- low-density amorphous InGaZnO₄ (4.75 g/cm³), O atom (neighbours Zn at 1.85 Å (which has 3 O), In at 2.08 Å (6 O), In at 2.12 Å (5 O); 2.79 Å from the defect) at interstitial H (charge 0; as H on metal; nearest metals Zn at 1.7 Å, Ga at 2.0 Å, Zn at 3.3 Å, Zn at 3.7 Å and In at 3.7 Å): r2SCAN meta-GGA (remark: a learned potential made the glass; the structure isn't a minimum in HSE06; this form is never the stable one in HSE06) isotropic hyperfine interaction constant of the ¹⁷O nucleus -22.9 MHz, ¹⁷O hyperfine coupling Axx (smallest-magnitude principal value) -3.2 MHz, ¹⁷O HFC tensor principal value of intermediate magnitude -3.8 MHz, ¹⁷O hyperfine principal value (largest in magnitude) -61.7 MHz
- amorphous In-Ga oxide (In:Ga = 1:1), O atom (neighbours Ga at 1.87 Å (which has 3 O), Ga at 1.94 Å (4 O), In at 2.04 Å (4 O); 2.58 Å from the defect) at an O vacancy (charge +1; the missing O was bonded to 1 In and 2 Ga; nearest metals Ga at 1.8 Å, Ga at 1.9 Å, In at 2.3 Å, In at 3.5 Å and Ga at 3.6 Å): r2SCAN meta-GGA (remark: not checked against measurements; a learned potential made the glass; this form is never the stable one in HSE06) isotropic hyperfine interaction constant of the ¹⁷O nucleus -56.2 MHz, ¹⁷O hyperfine coupling Axx (smallest-magnitude principal value) -44.4 MHz, ¹⁷O HFC tensor principal value of intermediate magnitude -44.7 MHz, ¹⁷O hyperfine principal value (largest in magnitude) -79.6 MHz
- non-crystalline In–Ga–Zn oxide with [In]:[Ga]:[Zn] = 3:2:1, O atom (neighbours Zn at 2.03 Å (which has 4 O), In at 2.19 Å (4 O), In at 2.21 Å (5 O), In at 2.23 Å (5 O); 3.51 Å from the defect) at an O vacancy (charge +1; the missing O was bonded to 3 In; nearest metals In at 2.1 Å, In at 2.2 Å, In at 2.3 Å, Ga at 3.0 Å and Ga at 3.4 Å): r2SCAN meta-GGA (remark: not checked against measurements; a learned potential made the glass; it may ionize in a larger cell; this form is never the stable one in HSE06) isotropic hyperfine interaction constant of the ¹⁷O nucleus -58.0 MHz, ¹⁷O hyperfine coupling Axx (smallest-magnitude principal value) -51.1 MHz, ¹⁷O HFC tensor principal value of intermediate magnitude -51.3 MHz, ¹⁷O hyperfine principal value (largest in magnitude) -71.6 MHz
- a-Ga-Zn-O (cation ratio Ga:Zn = 1:5), O atom (neighbours Zn at 1.83 Å (which has 3 O), Zn at 1.93 Å (4 O), Zn at 1.94 Å (4 O); 3.13 Å from the defect) at an O vacancy (charge +1; the missing O was bonded to 1 Ga and 3 Zn; nearest metals Ga at 1.7 Å, Zn at 1.9 Å, Zn at 2.5 Å, Zn at 2.7 Å and Ga at 3.2 Å): HSE06 on r²SCAN geometries (remark: not checked against measurements; a learned potential made the glass; this form is never the stable one in HSE06) isotropic hyperfine interaction constant of the ¹⁷O nucleus -44.3 MHz, ¹⁷O hyperfine coupling Axx (smallest-magnitude principal value) -30.2 MHz, ¹⁷O HFC tensor principal value of intermediate magnitude -30.4 MHz, ¹⁷O hyperfine principal value (largest in magnitude) -72.2 MHz
- non-crystalline In–Ga–Zn oxide with [In]:[Ga]:[Zn] = 1:3:2, O atom (neighbours Ga at 1.81 Å (which has 4 O), Ga at 1.81 Å (3 O), Zn at 1.97 Å (4 O); 3.06 Å from the defect) at an O vacancy holding one H (charge 0; as H on metal; the missing O was bonded to 2 Ga and 1 Zn; nearest metals Ga at 1.8 Å, Ga at 1.9 Å, Zn at 2.6 Å, Ga at 3.5 Å and Zn at 3.6 Å): r2SCAN meta-GGA (remark: not checked against measurements; a learned potential made the glass; this form is never the stable one in HSE06) isotropic hyperfine interaction constant of the ¹⁷O nucleus -70.9 MHz, ¹⁷O hyperfine coupling Axx (smallest-magnitude principal value) -57.8 MHz, ¹⁷O HFC tensor principal value of intermediate magnitude -58.4 MHz, ¹⁷O hyperfine principal value (largest in magnitude) -96.4 MHz
- a-In-Zn-O (cation ratio In:Zn = 1:2), O atom (neighbours Zn at 1.96 Å (which has 4 O), Zn at 2.02 Å (4 O), Zn at 2.02 Å (5 O), In at 2.16 Å (5 O); 2.48 Å from the defect) at interstitial H (charge 0; as H on metal; nearest metals Zn at 1.7 Å, In at 2.1 Å, In at 2.5 Å, Zn at 2.9 Å and Zn at 3.0 Å): r2SCAN meta-GGA (remark: a learned potential made the glass; the structure isn't a minimum in HSE06; this form is never the stable one in HSE06) isotropic hyperfine interaction constant of the ¹⁷O nucleus -26.8 MHz, ¹⁷O hyperfine coupling Axx (smallest-magnitude principal value) -3.1 MHz, ¹⁷O HFC tensor principal value of intermediate magnitude -3.2 MHz, ¹⁷O hyperfine principal value (largest in magnitude) -74.0 MHz
- a-In-Zn-O (cation ratio In:Zn = 1:5), O atom (neighbours Zn at 1.97 Å (which has 4 O), Zn at 1.97 Å (4 O), Zn at 1.98 Å (4 O), Zn at 2.02 Å (4 O); 2.38 Å from the defect) at interstitial H (charge 0; as H on metal; nearest metals Zn at 1.7 Å, Zn at 1.7 Å, Zn at 2.6 Å, Zn at 2.8 Å and Zn at 2.9 Å): r2SCAN meta-GGA (remark: a learned potential made the glass; this form is never the stable one in HSE06) isotropic hyperfine interaction constant of the ¹⁷O nucleus -45.6 MHz, ¹⁷O hyperfine coupling Axx (smallest-magnitude principal value) -25.0 MHz, ¹⁷O HFC tensor principal value of intermediate magnitude -25.2 MHz, ¹⁷O hyperfine principal value (largest in magnitude) -86.7 MHz
- a-In-Zn-O (cation ratio In:Zn = 1:1), O atom (neighbours Zn at 1.94 Å (which has 4 O), In at 2.05 Å (4 O), In at 2.15 Å (6 O), Zn at 2.42 Å (5 O); 2.96 Å from the defect) at an O vacancy (charge +1; the missing O was bonded to 3 In; nearest metals In at 2.2 Å, In at 2.2 Å, In at 2.4 Å, Zn at 3.2 Å and Zn at 3.4 Å): LAK on r²SCAN geometries (remark: not checked against measurements; a learned potential made the glass; it may ionize in a larger cell; this form is never the stable one in HSE06) isotropic hyperfine interaction constant of the ¹⁷O nucleus -57.8 MHz, ¹⁷O hyperfine coupling Axx (smallest-magnitude principal value) -48.5 MHz, ¹⁷O HFC tensor principal value of intermediate magnitude -49.1 MHz, ¹⁷O hyperfine principal value (largest in magnitude) -75.6 MHz
- non-crystalline In–Ga–Zn oxide with [In]:[Ga]:[Zn] = 5:1:6, O atom (neighbours Zn at 1.96 Å (which has 4 O), In at 2.11 Å (6 O), Zn at 2.13 Å (5 O), In at 2.14 Å (4 O); 3.0 Å from the defect) at an O vacancy (charge +1; the missing O was bonded to 3 In and 1 Zn; nearest metals Zn at 1.8 Å, In at 2.3 Å, In at 2.5 Å, In at 2.8 Å and In at 2.9 Å): HSE06 on r²SCAN geometries (remark: not checked against measurements; a learned potential made the glass; it may ionize in a larger cell; this form is never the stable one in HSE06) isotropic hyperfine interaction constant of the ¹⁷O nucleus -65.7 MHz, ¹⁷O hyperfine coupling Axx (smallest-magnitude principal value) -51.2 MHz, ¹⁷O HFC tensor principal value of intermediate magnitude -51.4 MHz, ¹⁷O hyperfine principal value (largest in magnitude) -94.4 MHz
- Ga₂O₃ with an amorphous structure, O atom (neighbours Ga at 1.89 Å (which has 5 O), Ga at 1.89 Å (4 O), Ga at 1.94 Å (4 O); 2.77 Å from the defect) at an O vacancy (charge +1; the missing O was bonded to 3 Ga; nearest metals Ga at 1.7 Å, Ga at 2.1 Å, Ga at 2.4 Å, Ga at 2.6 Å and Ga at 3.3 Å): LAK on r²SCAN geometries (remark: not checked against measurements; a learned potential made the glass; this form is never the stable one in HSE06) isotropic hyperfine interaction constant of the ¹⁷O nucleus -74.8 MHz, ¹⁷O hyperfine coupling Axx (smallest-magnitude principal value) -64.1 MHz, ¹⁷O HFC tensor principal value of intermediate magnitude -64.3 MHz, ¹⁷O hyperfine principal value (largest in magnitude) -96.0 MHz
- non-crystalline In–Ga–Zn oxide with [In]:[Ga]:[Zn] = 1:1:2, O atom (neighbours Ga at 1.85 Å (which has 3 O), Zn at 2.00 Å (4 O), Zn at 2.12 Å (5 O), In at 2.26 Å (6 O); 3.03 Å from the defect) at an O vacancy (charge +1; the missing O was bonded to 2 In, 1 Ga and 1 Zn; nearest metals Ga at 1.9 Å, In at 2.1 Å, Zn at 2.5 Å, In at 2.7 Å and Ga at 3.0 Å): r2SCAN meta-GGA (remark: not checked against measurements; a learned potential made the glass; this form is never the stable one in HSE06) isotropic hyperfine interaction constant of the ¹⁷O nucleus -38.8 MHz, ¹⁷O hyperfine coupling Axx (smallest-magnitude principal value) -30.4 MHz, ¹⁷O HFC tensor principal value of intermediate magnitude -30.5 MHz, ¹⁷O hyperfine principal value (largest in magnitude) -55.5 MHz
- non-crystalline In–Ga–Zn oxide with [In]:[Ga]:[Zn] = 1:4:1, O atom (neighbours Zn at 1.89 Å (which has 4 O), Ga at 2.03 Å (5 O), Ga at 2.29 Å (5 O); H at 0.995 Å; 1.0 Å from the defect) at interstitial H (charge 0; as a hydroxyl; nearest metals Ga at 2.1 Å, Ga at 2.4 Å, Zn at 2.4 Å, Ga at 2.6 Å and Ga at 3.3 Å): LAK on r²SCAN geometries (remark: not checked against measurements; a learned potential made the glass; it may ionize in a larger cell; this form is never the stable one in HSE06) isotropic hyperfine interaction constant of the ¹⁷O nucleus -79.0 MHz, ¹⁷O hyperfine coupling Axx (smallest-magnitude principal value) -66.0 MHz, ¹⁷O HFC tensor principal value of intermediate magnitude -66.0 MHz, ¹⁷O hyperfine principal value (largest in magnitude) -104 MHz
- non-crystalline In–Ga–Zn oxide with [In]:[Ga]:[Zn] = 2:1:1, O atom (neighbours Ga at 1.91 Å (which has 5 O), Zn at 1.97 Å (4 O), In at 2.17 Å (6 O), Zn at 2.34 Å (5 O); 2.36 Å from the defect) at interstitial H (charge 0; as H on metal; nearest metals Ga at 1.9 Å, Zn at 2.6 Å, Ga at 2.7 Å, Ga at 2.8 Å and In at 2.9 Å): HSE06 on r²SCAN geometries (remark: a learned potential made the glass; this form is never the stable one in HSE06) isotropic hyperfine interaction constant of the ¹⁷O nucleus -17.7 MHz, ¹⁷O hyperfine coupling Axx (smallest-magnitude principal value) 8.4 MHz, ¹⁷O HFC tensor principal value of intermediate magnitude 8.7 MHz, ¹⁷O hyperfine principal value (largest in magnitude) -70.3 MHz
- non-crystalline In–Ga–Zn oxide with [In]:[Ga]:[Zn] = 2:1:2, O atom (neighbours Zn at 1.86 Å (which has 3 O), Ga at 1.94 Å (6 O), In at 2.14 Å (5 O); 3.13 Å from the defect) at an O vacancy (charge +1; the missing O was bonded to 1 In, 1 Ga and 1 Zn; nearest metals Ga at 1.7 Å, Zn at 2.0 Å, In at 2.1 Å, In at 3.3 Å and Zn at 3.4 Å): r2SCAN meta-GGA (remark: not checked against measurements; a learned potential made the glass; the structure isn't a minimum in HSE06; this form is never the stable one in HSE06) isotropic hyperfine interaction constant of the ¹⁷O nucleus -29.1 MHz, ¹⁷O hyperfine coupling Axx (smallest-magnitude principal value) -16.9 MHz, ¹⁷O HFC tensor principal value of intermediate magnitude -17.2 MHz, ¹⁷O hyperfine principal value (largest in magnitude) -53.1 MHz
- non-crystalline In–Ga–Zn oxide with [In]:[Ga]:[Zn] = 3:1:1, O atom (neighbours Ga at 1.86 Å (which has 4 O), Ga at 1.91 Å (3 O), In at 2.07 Å (5 O); 2.64 Å from the defect) at an O vacancy holding one H (charge 0; as H on metal; the missing O was bonded to 3 In and 1 Ga; nearest metals Ga at 1.6 Å, In at 2.3 Å, In at 2.5 Å, In at 3.6 Å and Ga at 3.8 Å): HSE06 on r²SCAN geometries (remark: not checked against measurements; a learned potential made the glass; it may ionize in a larger cell; this form is never the stable one in HSE06) isotropic hyperfine interaction constant of the ¹⁷O nucleus -134 MHz, ¹⁷O hyperfine coupling Axx (smallest-magnitude principal value) -124 MHz, ¹⁷O HFC tensor principal value of intermediate magnitude -124 MHz, ¹⁷O hyperfine principal value (largest in magnitude) -153 MHz
- non-crystalline In–Ga–Zn oxide with [In]:[Ga]:[Zn] = 1:3:6, O atom (neighbours Ga at 1.85 Å (which has 3 O), Ga at 1.85 Å (4 O), Zn at 2.05 Å (4 O); 2.96 Å from the defect) at an O vacancy (charge +1; the missing O was bonded to 2 Ga and 2 Zn; nearest metals Ga at 1.8 Å, Zn at 1.9 Å, Ga at 2.4 Å, Zn at 2.4 Å and Ga at 3.5 Å): r2SCAN meta-GGA (remark: not checked against measurements; a learned potential made the glass; this form is never the stable one in HSE06) isotropic hyperfine interaction constant of the ¹⁷O nucleus -54.9 MHz, ¹⁷O hyperfine coupling Axx (smallest-magnitude principal value) -42.8 MHz, ¹⁷O HFC tensor principal value of intermediate magnitude -43.4 MHz, ¹⁷O hyperfine principal value (largest in magnitude) -78.4 MHz
- amorphous In-Ga oxide (In:Ga = 2:1), O atom (neighbours In at 2.07 Å (which has 6 O), In at 2.20 Å (6 O), In at 2.24 Å (6 O), In at 2.42 Å (5 O); 2.53 Å from the defect) at an O vacancy (charge +1; the missing O was bonded to 2 In and 1 Ga; nearest metals Ga at 1.9 Å, In at 2.0 Å, In at 2.7 Å, In at 3.3 Å and In at 3.5 Å): HSE06 on r²SCAN geometries (remark: not checked against measurements; a learned potential made the glass; it may ionize in a larger cell; this form is never the stable one in HSE06) isotropic hyperfine interaction constant of the ¹⁷O nucleus -60.9 MHz, ¹⁷O hyperfine coupling Axx (smallest-magnitude principal value) -52.1 MHz, ¹⁷O HFC tensor principal value of intermediate magnitude -52.3 MHz, ¹⁷O hyperfine principal value (largest in magnitude) -78.4 MHz
- amorphous In-Zn oxide (In:Zn = 2:1), O atom (neighbours In at 2.09 Å (which has 5 O), In at 2.16 Å (4 O), In at 2.19 Å (5 O), In at 2.24 Å (6 O); 3.03 Å from the defect) at an O vacancy (charge +1; the missing O was bonded to 1 In and 2 Zn; nearest metals Zn at 1.8 Å, In at 2.1 Å, Zn at 2.5 Å, In at 3.5 Å and In at 3.5 Å): r2SCAN meta-GGA (remark: not checked against measurements; a learned potential made the glass; this form is never the stable one in HSE06) isotropic hyperfine interaction constant of the ¹⁷O nucleus -42.3 MHz, ¹⁷O hyperfine coupling Axx (smallest-magnitude principal value) -25.9 MHz, ¹⁷O HFC tensor principal value of intermediate magnitude -26.0 MHz, ¹⁷O hyperfine principal value (largest in magnitude) -75.0 MHz
- a-Ga-Zn-O (cation ratio Ga:Zn = 1:2), O atom (neighbours Ga at 1.85 Å (which has 3 O), Ga at 1.88 Å (4 O), Zn at 2.01 Å (4 O); 2.07 Å from the defect) at an O vacancy (charge +1; the missing O was bonded to 1 Ga and 3 Zn; nearest metals Ga at 1.6 Å, Zn at 2.3 Å, Zn at 2.4 Å, Zn at 2.5 Å and Ga at 3.5 Å): r2SCAN meta-GGA (remark: not checked against measurements; a learned potential made the glass; this form is never the stable one in HSE06) isotropic hyperfine interaction constant of the ¹⁷O nucleus -25.4 MHz, ¹⁷O hyperfine coupling Axx (smallest-magnitude principal value) -16.2 MHz, ¹⁷O HFC tensor principal value of intermediate magnitude -16.2 MHz, ¹⁷O hyperfine principal value (largest in magnitude) -43.7 MHz
- non-crystalline In–Ga–Zn oxide with [In]:[Ga]:[Zn] = 2:1:3, O atom (neighbours Zn at 1.94 Å (which has 4 O), Zn at 1.98 Å (4 O), Zn at 1.98 Å (4 O), Zn at 2.07 Å (4 O); 2.52 Å from the defect) at interstitial H (charge 0; as H on metal; nearest metals Zn at 1.7 Å, Zn at 1.8 Å, Zn at 2.1 Å, Zn at 3.5 Å and Ga at 3.5 Å): r2SCAN meta-GGA (remark: a learned potential made the glass; the structure isn't a minimum in HSE06; this form is never the stable one in HSE06) isotropic hyperfine interaction constant of the ¹⁷O nucleus -15.8 MHz, ¹⁷O hyperfine coupling Axx (smallest-magnitude principal value) 6.6 MHz, ¹⁷O HFC tensor principal value of intermediate magnitude 6.9 MHz, ¹⁷O hyperfine principal value (largest in magnitude) -61.0 MHz
- In₂O₃ with an amorphous structure, O atom (neighbours In at 2.15 Å (which has 6 O), In at 2.18 Å (5 O), In at 2.23 Å (4 O), In at 2.43 Å (5 O); 2.9 Å from the defect) at an O vacancy (charge +1; the missing O was bonded to 3 In; nearest metals In at 1.9 Å, In at 2.0 Å, In at 2.9 Å, In at 3.6 Å and In at 3.7 Å): r2SCAN meta-GGA (remark: not checked against measurements; a learned potential made the glass; it may ionize in a larger cell; this form is never the stable one in HSE06) isotropic hyperfine interaction constant of the ¹⁷O nucleus -46.0 MHz, ¹⁷O hyperfine coupling Axx (smallest-magnitude principal value) -37.7 MHz, ¹⁷O HFC tensor principal value of intermediate magnitude -37.8 MHz, ¹⁷O hyperfine principal value (largest in magnitude) -62.6 MHz
- non-crystalline In–Ga–Zn oxide with [In]:[Ga]:[Zn] = 3:1:2, O atom (neighbours Ga at 1.85 Å (which has 3 O), Zn at 1.99 Å (4 O), In at 2.22 Å (6 O); 2.9 Å from the defect) at an O vacancy holding one H (charge 0; as H on metal; the missing O was bonded to 3 In and 1 Ga; nearest metals Zn at 1.7 Å, Ga at 1.8 Å, In at 2.5 Å, Zn at 2.9 Å and Zn at 3.5 Å): HSE06 on r²SCAN geometries (remark: not checked against measurements; a learned potential made the glass; this form is never the stable one in HSE06) isotropic hyperfine interaction constant of the ¹⁷O nucleus -52.4 MHz, ¹⁷O hyperfine coupling Axx (smallest-magnitude principal value) -41.3 MHz, ¹⁷O HFC tensor principal value of intermediate magnitude -41.9 MHz, ¹⁷O hyperfine principal value (largest in magnitude) -74.1 MHz
- a-In-Zn-O (cation ratio In:Zn = 1:3), O atom (neighbours Zn at 1.90 Å (which has 3 O), Zn at 1.95 Å (4 O), In at 2.08 Å (5 O); 2.34 Å from the defect) at interstitial H (charge 0; as H on metal; nearest metals Zn at 1.7 Å, Zn at 1.9 Å, In at 2.1 Å, In at 2.7 Å and Zn at 3.1 Å): r2SCAN meta-GGA (remark: a learned potential made the glass; the structure isn't a minimum in HSE06; this form is never the stable one in HSE06) isotropic hyperfine interaction constant of the ¹⁷O nucleus -27.2 MHz, ¹⁷O hyperfine coupling Axx (smallest-magnitude principal value) -9.4 MHz, ¹⁷O HFC tensor principal value of intermediate magnitude -9.8 MHz, ¹⁷O hyperfine principal value (largest in magnitude) -62.4 MHz
- a-Ga-Zn-O (cation ratio Ga:Zn = 2:1), O atom (neighbours Ga at 1.84 Å (which has 4 O), Ga at 1.89 Å (3 O), Ga at 2.06 Å (5 O); 2.91 Å from the defect) at an O vacancy (charge +1; the missing O was bonded to 2 Ga and 1 Zn; nearest metals Zn at 1.6 Å, Ga at 1.7 Å, Ga at 2.7 Å, Ga at 3.2 Å and Ga at 3.5 Å): HSE06 on r²SCAN geometries (remark: not checked against measurements; a learned potential made the glass; this form is never the stable one in HSE06) isotropic hyperfine interaction constant of the ¹⁷O nucleus -28.3 MHz, ¹⁷O hyperfine coupling Axx (smallest-magnitude principal value) -10.0 MHz, ¹⁷O HFC tensor principal value of intermediate magnitude -10.7 MHz, ¹⁷O hyperfine principal value (largest in magnitude) -64.3 MHz
- a-In-Ga-O (cation ratio In:Ga = 3:1), O atom (neighbours In at 2.01 Å (which has 4 O), In at 2.13 Å (6 O), In at 2.23 Å (6 O); 2.6 Å from the defect) at an O vacancy (charge +1; the missing O was bonded to 4 In; nearest metals In at 2.2 Å, In at 2.3 Å, In at 2.3 Å, In at 2.4 Å and In at 3.6 Å): HSE06 on r²SCAN geometries (remark: not checked against measurements; a learned potential made the glass; it may ionize in a larger cell; this form is never the stable one in HSE06) isotropic hyperfine interaction constant of the ¹⁷O nucleus -42.8 MHz, ¹⁷O hyperfine coupling Axx (smallest-magnitude principal value) -35.3 MHz, ¹⁷O HFC tensor principal value of intermediate magnitude -36.2 MHz, ¹⁷O hyperfine principal value (largest in magnitude) -56.8 MHz
- amorphous In-Ga oxide (In:Ga = 1:2), O atom (neighbours Ga at 1.82 Å (which has 4 O), Ga at 1.83 Å (4 O), In at 2.20 Å (4 O); 3.16 Å from the defect) at an O vacancy (charge +1; the missing O was bonded to 1 In and 2 Ga; nearest metals In at 2.1 Å, Ga at 2.3 Å, Ga at 2.4 Å, In at 3.1 Å and Ga at 3.5 Å): LAK on r²SCAN geometries (remark: not checked against measurements; a learned potential made the glass; this form is never the stable one in HSE06) isotropic hyperfine interaction constant of the ¹⁷O nucleus -71.1 MHz, ¹⁷O hyperfine coupling Axx (smallest-magnitude principal value) -62.1 MHz, ¹⁷O HFC tensor principal value of intermediate magnitude -62.5 MHz, ¹⁷O hyperfine principal value (largest in magnitude) -88.5 MHz
- a-Ga-Zn-O (cation ratio Ga:Zn = 1:1), O atom (neighbours Ga at 1.85 Å (which has 4 O), Zn at 1.93 Å (3 O), Zn at 2.07 Å (4 O), Zn at 2.14 Å (4 O); 2.88 Å from the defect) at interstitial H (charge 0; as H on metal; nearest metals Zn at 1.7 Å, Zn at 1.9 Å, Ga at 3.1 Å, Zn at 3.4 Å and Ga at 3.6 Å): LAK on r²SCAN geometries (remark: a learned potential made the glass; the structure isn't a minimum in HSE06; this form is never the stable one in HSE06) isotropic hyperfine interaction constant of the ¹⁷O nucleus -16.3 MHz, ¹⁷O hyperfine coupling Axx (smallest-magnitude principal value) -6.7 MHz, ¹⁷O HFC tensor principal value of intermediate magnitude -7.0 MHz, ¹⁷O hyperfine principal value (largest in magnitude) -35.2 MHz
- a-In-Ga-O (cation ratio In:Ga = 1:5), O atom (neighbours Ga at 1.82 Å (which has 4 O), Ga at 2.04 Å (4 O), Ga at 2.05 Å (4 O); 1.6 Å from the defect) at an O vacancy (charge +1; the missing O was bonded to 3 Ga; nearest metals Ga at 1.5 Å, Ga at 1.9 Å, Ga at 2.1 Å, Ga at 3.2 Å and Ga at 3.5 Å): HSE06 on r²SCAN geometries (remark: not checked against measurements; a learned potential made the glass; this form is never the stable one in HSE06) isotropic hyperfine interaction constant of the ¹⁷O nucleus -141 MHz, ¹⁷O hyperfine coupling Axx (smallest-magnitude principal value) -124 MHz, ¹⁷O HFC tensor principal value of intermediate magnitude -125 MHz, ¹⁷O hyperfine principal value (largest in magnitude) -173 MHz
- non-crystalline In–Ga–Zn oxide with [In]:[Ga]:[Zn] = 4:1:1, O atom (neighbours Zn at 1.94 Å (which has 4 O), Zn at 2.00 Å (4 O), Zn at 2.16 Å (5 O), In at 2.18 Å (6 O); H at 2.21 Å; 2.21 Å from the defect) with the most spin in its sphere at interstitial H (charge 0; as H on metal; nearest metals Zn at 1.7 Å, In at 2.7 Å, In at 2.7 Å, In at 2.8 Å and In at 3.0 Å): HSE06 on r²SCAN geometries (remark: a learned potential made the glass; this form is never the stable one in HSE06) isotropic hyperfine interaction constant of the ¹⁷O nucleus -43.0 MHz, ¹⁷O hyperfine coupling Axx (smallest-magnitude principal value) 3.0 MHz, ¹⁷O HFC tensor principal value of intermediate magnitude 3.0 MHz, ¹⁷O hyperfine principal value (largest in magnitude) -136 MHz
- non-crystalline In–Ga–Zn oxide with [In]:[Ga]:[Zn] = 1:2:1, O atom (neighbours Ga at 1.94 Å (which has 5 O), Zn at 2.05 Å (4 O), Zn at 2.15 Å (4 O), In at 2.34 Å (6 O); 2.47 Å from the defect) at interstitial H (charge 0; as H on metal; nearest metals Zn at 1.7 Å, Ga at 2.5 Å, Ga at 2.8 Å, Ga at 2.9 Å and In at 2.9 Å): r2SCAN meta-GGA (remark: a learned potential made the glass; this form is never the stable one in HSE06) isotropic hyperfine interaction constant of the ¹⁷O nucleus -30.0 MHz, ¹⁷O hyperfine coupling Axx (smallest-magnitude principal value) -10.4 MHz, ¹⁷O HFC tensor principal value of intermediate magnitude -10.6 MHz, ¹⁷O hyperfine principal value (largest in magnitude) -69.0 MHz
- non-crystalline In–Ga–Zn oxide with [In]:[Ga]:[Zn] = 1:1:4, O atom (neighbours Zn at 1.90 Å (which has 3 O), Zn at 1.97 Å (4 O), Zn at 1.98 Å (4 O), Zn at 2.25 Å (5 O); 2.46 Å from the defect) at interstitial H (charge 0; as H on metal; nearest metals Zn at 1.7 Å, In at 2.0 Å, Zn at 2.7 Å, In at 2.8 Å and Zn at 3.2 Å): HSE06 on r²SCAN geometries (remark: a learned potential made the glass; the structure isn't a minimum in HSE06; this form is never the stable one in HSE06) isotropic hyperfine interaction constant of the ¹⁷O nucleus -16.1 MHz, ¹⁷O hyperfine coupling Axx (smallest-magnitude principal value) 13.2 MHz, ¹⁷O HFC tensor principal value of intermediate magnitude 13.6 MHz, ¹⁷O hyperfine principal value (largest in magnitude) -75.0 MHz
- non-crystalline In–Ga–Zn oxide with [In]:[Ga]:[Zn] = 4:2:3, O atom (neighbours Zn at 2.00 Å (which has 4 O), In at 2.19 Å (5 O), In at 2.21 Å (4 O), In at 2.23 Å (6 O); 3.14 Å from the defect) at an O vacancy (charge +1; the missing O was bonded to 1 In and 2 Ga; nearest metals Ga at 1.8 Å, In at 1.9 Å, Ga at 2.9 Å, In at 3.0 Å and Zn at 3.3 Å): LAK on r²SCAN geometries (remark: not checked against measurements; a learned potential made the glass; this form is never the stable one in HSE06) isotropic hyperfine interaction constant of the ¹⁷O nucleus -37.8 MHz, ¹⁷O hyperfine coupling Axx (smallest-magnitude principal value) -28.2 MHz, ¹⁷O HFC tensor principal value of intermediate magnitude -28.3 MHz, ¹⁷O hyperfine principal value (largest in magnitude) -56.8 MHz